Simulation summary

Calculations on CH2ICHO* dissociation to CH2ICO* + H* at the (0001) surface of ruthenium with RPBE//rev-vdW-DF2 (remark: a reactant or product has no intact minimum; further bonds break past the saddle) yield an activation energy from the adsorbed reactant of 0.10 eV and an E_TS relative to the gas-phase reactant of -0.49 eV. Calculations on InNi2La in No. 51 (r2SCAN-optimized geometry with lattice parameters b < a < c) with HSE06 + Boltzmann transport with a constant relaxation time (remark: the same calculation in r2SCAN missed its lab check on Hall coefficients for a constant mean free path) yield a 295 K ordinary Hall coeff. (low field, B along a, − for electrons, + for holes) of 0.842 ×10⁻¹⁰ m³/C, an ordinary R_H at 295 K (H ∥ b, low-field limit, negative if electron-like) of -6.31 ×10⁻¹⁰ m³/C, a low-field ordinary Hall coefficient R_H at 295 K for B ∥ c of -0.163 ×10⁻¹⁰ m³/C and a directionally averaged low-field Hall coefficient R_0 at T = 295 K of -1.88 ×10⁻¹⁰ m³/C. With HSE06 on r2SCAN geometries, we obtain for a Zn atom (bonded to 4 O; 3.62 Å from the defect) at an O vacancy (charge 0; the missing O was bonded to 1 In and 3 Zn; nearest metals Zn at 1.5 Å, Zn at 1.6 Å, In at 2.0 Å, Zn at 3.1 Å and Ga at 3.6 Å) in In-Ga-Zn oxide (amorphous, 2:1:2 metal atomic ratio) (remark: such values missed their lab check; a learned potential made the glass) a ⁶⁷Zn NQCC (C_Q) of 20.7 MHz. Calculations on a freestanding (0001) thin film (t = 0.72 nm) of TaN in No. 187 (5 atomic layers, Ta-terminated on both sides, ordered N adlayer of 6.7 atoms/nm² on the top surface, T = 300 K, transport along [11-20]) with DFT-r2SCAN (remark: not checked against measurements; for the clean film: magnetic here, unlike the bulk, perhaps spuriously; for the clean film: functionals differ widely on its moments; for the clean film: not relaxed again in its lowest spin state; for the clean film: another spin state competes) yield a ballistic conductance ratio G/G_clean (same crystallographic direction) of 1.14. With B2GP-PLYP-D3(BJ)//ωB97X-D3(BJ), we obtain for the gas-phase dissociative electron attachment e⁻ + GaMe(AsH3) → Ga(AsH3) + CH3⁻ (remark: not checked against measurements) a 0 K thermochemical threshold energy of 2.61 eV. Calculations on an O atom (neighbours Ga at 1.88 Å (which has 4 O), Ga at 1.89 Å (5 O), Ga at 1.93 Å (5 O)) in amorphous InGaZnO4 with a low mass density of 5.53 g cm⁻³ (defect-free, melt-quenched sample 7) with DFT-r2SCAN (remark: not checked against measurements; a learned potential made the glass) yield an initial-state O 1s core-level shift (CLS) from the mean O binding energy in the defect-free film of 0.17 eV. With DFT-r2SCAN, we obtain for an O atom (bonded to 4 Ga; 2.24 Å from the defect) at an O vacancy holding one H (charge +1; as H on metal; the missing O was bonded to 3 Ga; nearest metals Ga at 1.8 Å, Ga at 1.9 Å, Ga at 2.4 Å, Ga at 3.3 Å and Ga at 3.6 Å) in non-crystalline Ga2O3 (remark: such values missed their lab check; a learned potential made the glass) a C_Q(¹⁷O) of 2.54 MHz and a η (EFG) of 0.49. Calculations on the reaction O-SiH(NMe2)2* + H2O → O-SiH(NMe2)(OH)* + HNMe2 (co-reactant's ligand exchange; following O-H* + SiH(NMe2)3 → O-SiH(NMe2)2* + HNMe2; the grafted Si is bonded to one O of the surface) on hydroxylated (101) surface of α-cristobalite SiO2, 4.9 OH nm⁻², all single silanols (lateral cell area of 1.63 nm²) with ωB97M-V//r2SCAN+rVV10 with a CCSD(T) cluster correction (remark: r2SCAN+rVV10 missed its lab check on barriers; a higher saddle may lie on the way) yield an energy barrier measured from the adsorbed state of 0.97 eV and a saddle-point energy relative to the separated reactants of 0.26 eV. Calculations on a Si dangling bond back-bonded to three O atoms near the Si(110)/SiO2 interface, model 2 (d_int = 3.5 Å (in a-SiO2, from interface #1)) with TASK (remark: one site in one model; not converged with the cell's size; the same calculation in HSE06 missed its lab check) yield a thermodynamic charge-state transition energy (+1/0) from the top of the silicon valence band of 0.25 eV. With DFT-r2SCAN, we obtain for O_C at the Si-core 90° Shockley partial in the basal plane of SiC in No. 186 (4H polytype, Burgers vector 1/3⟨1-100⟩, line along ⟨11-20⟩, glide plane (0001), core structure: glide set, with the double-period reconstruction, one defect per 12.3 Å of line) a d_min(O–X) in bulk, X = any neighboring atom, charge state +2 of 2 Å and a Löwdin charge of O in the bulk, charge state +2 of -0.68 e. Calculations on one Ti atom on suspended single-layer 1H-WS2 with a pair of neighbouring V_S in the upper face with r2SCAN+rVV10 (remark: not checked against measurements) yield an E_a for penetration of the sheet from above, from the landing site of 4.01 eV and a penetration barrier from below, relative to the landing site of 1.81 eV. With HISS, we obtain for V_O–2H complex near the interface of a-HfO2 on a-InGaZn4O7 (d_int = 1.8 Å (in a-HfO2, from interface #1)) (remark: one site in one model; shallow levels aren't counted; the passivant doesn't stay bonded at the defect) a lowest-formation-energy charge state across the whole amorphous InGaZn4O7 band gap of 4 e. Calculations on wurtzite Ga0.75Sc0.25N with Y on 12.5% of the cation sites (stress-free, one quasi-random Ga30Sc12Y6N48 cell) with r2SCAN+rVV10 yield a volume per cation site of 25.39 Å3, a c/a axial ratio of 1.541 and a u_avg (wurtzite internal parameter) of 0.3933. With r2SCAN+rVV10, we obtain for a single Rh atom on freestanding graphene with a double vacancy (remark: this method missed its lab check) an E_b at the lowest-energy site, relative to the free atom (positive = bound) of 6.88 eV, an energy at the top of the pass-through barrier, relative to the atom far from the sheet of -6.18 eV, a lowest-energy-site energy with respect to bulk rhodium of -1.09 eV, a ΔE_TS for passing through the sheet (ref. bulk Rh) of -0.39 eV, an energy at the most stable site relative to an adatom on the pristine sheet of -5.49 eV and a transition-state energy of through-layer migration, adatom on the pristine layer as reference of -4.79 eV. With rev-vdW-DF2, we obtain for RuH2(PF3)2 adsorbed on Ru/Si-terminated CsCl-type RuSi(110) a d(Ru_ads–Si_surf), shortest of 2.45 Å, a shortest bond between an Ru atom of the adsorbate and an Ru atom of the surface of 2.88 Å, a d(H_ads–Ru_surf), shortest of 1.90 Å, a Ru-P bond length of the adsorbed species of 2.21 Å, a d_max(F-P) within the adsorbate of 1.59 Å and a Ru-H bond length of the adsorbed species of 1.76 Å. With r2SCAN+rVV10, we obtain for the reaction Ru(tmm)(CO)3 → Ru(tmm)(CO)2* + CO (Ru(tmm)(CO)3 = tricarbonyl(trimethylenemethane)ruthenium) at a full inhibitor layer of CF3COOH (bound by CF3COOH + NH2* → C2O2F3* + NH3; 3.4 per nm²) on non-crystalline Si3N4 with 4.3 surface NH2 and 4.3 surface NH per square nanometer (slab cell with a surface area of 1.16 nm²) (remark: one patch of a glass that a learned potential made; the slab has a lower form) a QTAIM charge of the reacting N atom at the transition state of -1.96 e, a QTAIM charge of the reacting Ru atom at the transition state of 0.84 e and a QTAIM charge of the reacting C atom at the transition state of 1.12 e. With PBE0-D3(BJ)//ωB97X-D3(BJ), we obtain for the gas-phase dissociative ionization e⁻ + WOF4(NHMe2) → WOF4⁺ + HNMe2 + 2 e⁻ (remark: not checked against measurements) a 0 K thermochemical threshold energy of 13.85 eV. Calculations on Gd-substituted AlN in the layered hexagonal phase, kept flat, with Gd at 16.7% cation-site occupancy (film constrained in plane to the (0001) net of the wurtzite phase, equibiaxial strain -3%, alloy modeled by one Al40Gd8N48 SQS) with DFT-PBEsol (remark: not checked against measurements) yield an energy relative to the wz film of 531.8 meV per formula unit. With transition-state theory on r2SCAN+rVV10, we obtain for a single Mo adatom on the Cu_0.75Ga_0.25 top layer of Cu(100) (remark: not checked against measurements; the adatom is metastable, as it's lower once it enters or rearranges the surface; the added element's arrangement is assumed) a hop frequency per pathway in the easiest direction at 25 °C of 30000 s⁻¹, a hop frequency per pathway in the easiest direction at 100 °C of 1.2e+06 s⁻¹, a hop frequency per pathway in the easiest direction at 250 °C of 7.7e+07 s⁻¹ and a hop frequency per pathway in the easiest direction at 400 °C of 7.9e+08 s⁻¹. With r2SCAN+rVV10, we obtain for Sn-doped polar orthorhombic HfO2 (Pca2₁) with Sn on 6.25% of cation sites (biaxially strained (-2%) (111) film, one Hf30Sn2O64 special quasi-random supercell, monodomain state, direction 1 the long axis and direction 3 the polar axis, with P measured from fluorite) a clamped-ion piezoelectric stress constant e33 of 0.61 C/m2, an internal-strain contribution to the piezoelectric constant e33 of -2.43 C/m2 and a clamped-ion elastic constant C33 of 475 GPa. Calculations on an O atom (neighbours Ga at 2.01 Å (which has 5 O), In at 2.18 Å (6 O), In at 2.18 Å (5 O), In at 2.19 Å (6 O); 3.07 Å from the defect) at an O vacancy (charge +2; the missing O was bonded to 3 In and 1 Ga; nearest metals Ga at 1.9 Å, In at 2.3 Å, In at 2.5 Å, In at 2.5 Å and In at 3.4 Å) in amorphous In-Ga-O with In:Ga = 3:1 (broadening width 1 eV, energies corrected to reproduce the experimental peak in ZnO) with r2SCAN with half a core hole (remark: not checked against measurements; a learned potential made the glass; includes a lasting rearrangement of the glass) yield a σ_peak (O K-edge absorption, 1st of 2 peaks) of 1.30 Mb and a σ_peak (O K-edge, 2nd of 2 peaks) of 1.04 Mb. With rev-vdW-DF2, we obtain for an adlayer of IrCp on Ir(211) (lateral cell area: 1.09 nm²) (remark: not checked against measurements; a forced packing, past saturation) a mean energy of formation per adsorbate from Ir(s), CH4(g) and H2(g) at 5.5 per nm² of 6.16 eV. With TASK, we obtain for interstitial C near the interface of SiO2 on the polar faces of 4H-SiC (0.6 Å into the amorphous SiO2 from interface 2, the C face, (000-1), of 4H-SiC against SiO2, bonded to 1 C + 2 O at charge +2, bonded to 1 C + 1 H + 1 O + 1 Si at charge -2) (remark: one site in one model; one charge is only metastable; includes a wider rearrangement of the stack; the same calculation in HSE06 missed its lab check) a +1/0 trap level above the valence band edge of 4H-SiC of -0.12 eV and a 0/-1 trap level above the valence band edge of 4H-SiC of 3.40 eV. Calculations on a Zn atom (bonded to 4 O; 2.78 Å from the defect) at an O vacancy (charge +2; the missing O was bonded to 2 Ga and 2 Zn; nearest metals Ga at 2.1 Å, Zn at 2.4 Å, Zn at 2.8 Å, Ga at 3.0 Å and Zn at 3.4 Å) in amorphous Ga-Zn-O with Ga:Zn = 1:2 with DFT-r2SCAN (remark: such values missed their lab check; a learned potential made the glass; includes a lasting rearrangement of the glass) yield a ⁶⁷Zn NQCC (C_Q) of 30.0 MHz and a η (EFG) of 0.41.